Calculations on Ta<sub>3</sub>V<sub>3</sub>Pt<sub>2</sub> (R32) with MACE-MPA-0 (machine-learned potential) yield an incompressibility of 240 GPa. With r2SCAN+D3(BJ), we obtain for TaMnTe<sub>2</sub> (P2<sub>1</sub>/c) an incompressibility of 50 GPa. Calculations on Na<sub>2</sub>LaSbTeS<sub>3</sub> (Pm) with GGA-PBEsol yield an incompressibility of 38 GPa. With PET-MAD-S 1.6 (machine-learned potential), we obtain for Sc<sub>5</sub>CuSe<sub>6</sub>S<sub>2</sub> (R3m) an incompressibility of 65 GPa. With GGA-PBEsol, we obtain for ZrNbW2N4 (P-6m2) an incompressibility of 339 GPa. Calculations on AlSnS<sub>2</sub> (R-3m) with GGA-PBEsol yield an incompressibility of 70 GPa. With GGA-PBEsol, we obtain for Ta<sub>2</sub>WMo<sub>6</sub> (C2/m) an incompressibility of 271 GPa. With PET-OMAD-S (machine-learned potential), we obtain for Cd4SSe2Te (Amm2) an incompressibility of 49 GPa. Calculations on NiTa<sub>2</sub>S<sub>6</sub> (C2/m) with rVV10 yield an incompressibility of 48 GPa. Calculations on Hf2N (P-3m1) with GGA-PBEsol yield an incompressibility of 184 GPa. With GGA-PBEsol, we obtain for Ba3LaO4 (I4/mmm) an incompressibility of 89 GPa. Calculations on Li<sub>2</sub>MgZrSe<sub>3</sub>S (Pm) with GGA-PBEsol yield an incompressibility of 50 GPa. Calculations on NbRh<sub>2</sub>Zn (I4/mmm) with PET-MAD-S 1.6 (machine-learned potential) (remark: doubtful: it relaxed to a cell whose proportions differ from the given one's by over 8%) yield an incompressibility of 217 GPa. Calculations on PdPtGe (P4/nmm) with MACE-MPA-0 (machine-learned potential) yield an incompressibility of 159 GPa. With LDA, we obtain for MoRh2Zn (P4/mmm) an incompressibility of 260 GPa. With GGA-PBEsol, we obtain for Fe<sub>3</sub>Pt<sub>6</sub>Mn<sub>2</sub>Ni (C2/m) (remark: not the ground state) an incompressibility of 215 GPa.